Simulation summary

KCuH3 (potassium copper hydride) [No. 139]
functional: an independent-particle absorption spectrum (r2SCAN, shifted to HSE06's gap)
remark: by direct transitions alone, 0.09 eV above the indirect gap
threshold energy hν for an absorption coefficient of 1 per micron: 1.20 eV

Nb2TeSI2 [No. 44], gap: G0W0, wavelength: 1064, thickness: 500
functional: r2SCAN+rVV10 with independent particles and G0W0's gap, where absorption reaches 1 per μm
threshold energy hν for an absorption coefficient of 1 per micron: 0.73 eV

Li2CaTe2 (lithium calcium telluride) [No. 164]
functional: r2SCAN with independent particles and HSE06's gap, where absorption reaches 1 per μm
remark: by direct transitions alone, 0.76 eV above the indirect gap
threshold energy hν for an absorption coefficient of 1 per micron: 3.95 eV

K2SnGeH6 [No. 6], gap: G0W0, wavelength: 1550, thickness: 500
functional: r2SCAN+rVV10 with independent particles and G0W0's gap, where absorption reaches 1 per μm
remark: by direct transitions alone, 0.16 eV above the indirect gap
threshold energy hν for an absorption coefficient of 1 per micron: 3.94 eV

tetragonal zircon BiVO4 [I41/amd]
functional: an independent-particle absorption spectrum (r2SCAN, shifted to HSE06's gap)
threshold energy hν for an absorption coefficient of 1 per micron: 3.75 eV
high-frequency dielectric constant ε∞ in the independent-particle approximation: 5.23
static birefringence Δn (IPA): 0.245
long-wavelength refractive index (IPA): 2.29
Δn at 589 nm (for hν < direct Eg): 0.289
n at 589 nm (for ħω < direct Eg): 2.38
experiment: BiVO4 (phase not stated): refractive index 2.45 (single crystal, at 670 nm, mean refractive index)

RaTeI [No. 100], gap: own, wavelength: 589, thickness: 500
functional: r2SCAN with independent particles and r2SCAN's gap, where absorption reaches 1 per μm
remark: by direct transitions alone, 0.05 eV above the indirect gap
threshold energy hν for an absorption coefficient of 1 per micron: 1.23 eV

Sr8Al12O21Te2 [No. 1]
functional: r2SCAN with independent particles and HSE06's gap, where absorption reaches 1 per μm
remark: by direct transitions alone, 0.02 eV above the indirect gap
threshold energy hν for an absorption coefficient of 1 per micron: 2.30 eV

GaP (gallium phosphide), gap: HSE06, wavelength: 589, thickness: 500
functional: r2SCAN with independent particles and HSE06's gap, where absorption reaches 1 per μm
remark: by direct transitions alone, 0.58 eV above the indirect gap
threshold energy hν for an absorption coefficient of 1 per micron: 2.84 eV

LiNbF6 (lithium hexafluoroniobate) [No. 225], gap: own, wavelength: 589, thickness: 500
functional: r2SCAN with independent particles and r2SCAN's gap, where absorption reaches 1 per μm
threshold energy hν for an absorption coefficient of 1 per micron: 6.02 eV

InOI [Pmmn]
functional: r2SCAN+rVV10 with independent particles and HSE06's gap, where absorption reaches 1 per μm
remark: by direct transitions alone, 0.39 eV above the indirect gap
threshold energy hν for an absorption coefficient of 1 per micron: 2.47 eV

Cd2SnO4 (cadmium stannate) [No. 55]
functional: r2SCAN+rVV10 with independent particles and HSE06's gap, where absorption reaches 1 per μm
remark: 0.76 eV above the gap
threshold energy hν for an absorption coefficient of 1 per micron: 2.86 eV

TcF7 (technetium heptafluoride) [No. 41]
functional: r2SCAN+rVV10 with independent particles and HSE06's gap, where absorption reaches 1 per μm
remark: by direct transitions alone, 0.02 eV above the indirect gap
threshold energy hν for an absorption coefficient of 1 per micron: 3.32 eV

SrSb2O2S2 [No. 2]
functional: r2SCAN+rVV10 with independent particles and HSE06's gap, where absorption reaches 1 per μm
remark: by direct transitions alone, 0.16 eV above the indirect gap
threshold energy hν for an absorption coefficient of 1 per micron: 1.98 eV

BaHfN2 [P4/nmm]
functional: r2SCAN with independent particles and HSE06's gap, where absorption reaches 1 per μm
remark: by direct transitions alone, 0.04 eV above the indirect gap
threshold energy hν for an absorption coefficient of 1 per micron: 2.33 eV

K2S3 [Cmc21]
functional: r2SCAN+rVV10 with independent particles and HSE06's gap, where absorption reaches 1 per μm
remark: by direct transitions alone, 0.16 eV above the indirect gap
threshold energy hν for an absorption coefficient of 1 per micron: 2.52 eV

MgCdSn2P4 [Pc]
functional: r2SCAN with independent particles and r2SCAN's gap, where absorption reaches 1 per μm
threshold energy hν for an absorption coefficient of 1 per micron: 1.50 eV

Ba8Ti3SiS16 [No. 6]
functional: r2SCAN with independent particles and HSE06's gap, where absorption reaches 1 per μm
threshold energy hν for an absorption coefficient of 1 per micron: 3.49 eV

NaCa4Nb3S12 (sodium calcium niobium sulfide) [No. 14], gap: HSE06, wavelength: 589, thickness: 500
functional: r2SCAN with independent particles and HSE06's gap, where absorption reaches 1 per μm
threshold energy hν for an absorption coefficient of 1 per micron: 3.11 eV

CsGeBr3 [Pmc21]
functional: r2SCAN+rVV10 with independent particles and r2SCAN+rVV10's gap, where absorption reaches 1 per μm
threshold energy hν for an absorption coefficient of 1 per micron: 1.09 eV

NbO2F (niobium dioxyfluoride) [No. 74]
functional: r2SCAN with independent particles and HSE06's gap, where absorption reaches 1 per μm
remark: by direct transitions alone, 0.35 eV above the indirect gap
threshold energy hν for an absorption coefficient of 1 per micron: 3.02 eV

RhVO4 (rhodium vanadate) [No. 109], gap: own, wavelength: 589, thickness: 500
functional: r2SCAN with independent particles and r2SCAN's gap, where absorption reaches 1 per μm
remark: by direct transitions alone, 0.50 eV above the indirect gap
threshold energy hν for an absorption coefficient of 1 per micron: 0.87 eV

ScInS3 (scandium indium sulfide) [No. 148]
functional: r2SCAN+rVV10 with independent particles and r2SCAN+rVV10's gap, where absorption reaches 1 per μm
remark: by direct transitions alone, 0.29 eV above the indirect gap
threshold energy hν for an absorption coefficient of 1 per micron: 2.18 eV

ZnInGaTe4 (zinc indium gallium telluride) [No. 82]
functional: r2SCAN+rVV10 with independent particles and r2SCAN+rVV10's gap, where absorption reaches 1 per μm
remark: by direct transitions alone, 0.24 eV above the indirect gap
threshold energy hν for an absorption coefficient of 1 per micron: 1.24 eV

Cd(SeCN)2 (cadmium selenocyanate) [No. 14], gap: HSE06, wavelength: 589, thickness: 500
functional: r2SCAN with independent particles and HSE06's gap, where absorption reaches 1 per μm
threshold energy hν for an absorption coefficient of 1 per micron: 4.10 eV

Hg3TiMoO2F8 [Pc], gap: G0W0, wavelength: 589, thickness: 500
functional: r2SCAN with independent particles and G0W0's gap, where absorption reaches 1 per μm
remark: by direct transitions alone, 0.04 eV above the indirect gap
threshold energy hν for an absorption coefficient of 1 per micron: 4.74 eV

hexagonal GST
functional: r2SCAN+D4 with independent particles and r2SCAN+D4's gap, where absorption reaches 1 per μm
threshold energy hν for an absorption coefficient of 1 per micron: 0.46 eV

GaBr2 (gallium dibromide) [No. 52]
functional: r2SCAN+rVV10 with independent particles and HSE06's gap, where absorption reaches 1 per μm
remark: 0.41 eV above the gap
threshold energy hν for an absorption coefficient of 1 per micron: 4.12 eV

Cs3AgAuI5 (cesium silver gold iodide) [No. 9], gap: HSE06, wavelength: 1550, thickness: 500
functional: r2SCAN+rVV10 with independent particles and HSE06's gap, where absorption reaches 1 per μm
remark: by direct transitions alone, 0.21 eV above the indirect gap
threshold energy hν for an absorption coefficient of 1 per micron: 3.24 eV

Cd3Ti4S8Cl6 [P-3]
functional: an independent-particle absorption spectrum (r2SCAN+D4, shifted to HSE06's gap)
threshold energy hν for an absorption coefficient of 1 per micron: 0.85 eV
high-frequency dielectric constant ε∞ in the independent-particle approximation: 8.25
static birefringence Δn (IPA): 0.849
long-wavelength refractive index (IPA): 2.87
calculated optical absorption edge minus bandgap: 0.10 eV

β-zirconium nitride iodide
functional: r2SCAN+D4 with independent particles and r2SCAN+D4's gap, where absorption reaches 1 per μm
remark: by direct transitions alone, 1.33 eV above the indirect gap
threshold energy hν for an absorption coefficient of 1 per micron: 2.32 eV

Cd2WS4Br2 [Cm]
functional: r2SCAN+rVV10 with independent particles and HSE06's gap, where absorption reaches 1 per μm
threshold energy hν for an absorption coefficient of 1 per micron: 2.22 eV

SnNBr [No. 59]
functional: r2SCAN+rVV10 with independent particles and r2SCAN+rVV10's gap, where absorption reaches 1 per μm
remark: by direct transitions alone, 0.77 eV above the indirect gap
threshold energy hν for an absorption coefficient of 1 per micron: 2.43 eV